[DFT-r2SCAN] hexagonal Dy1 Hg1 Pb1 in P-62m: ρ_calc = 11.87 g/cc, decomposition energy (negative if stable) = 125 meV atom⁻¹, DOS at the Fermi level = 0.57 per eV per atom
[DFT-r2SCAN] half-Heusler ScPtBi, element: Pt: average screening-induced shift of the platinum 4f7/2 level = 0.86 eV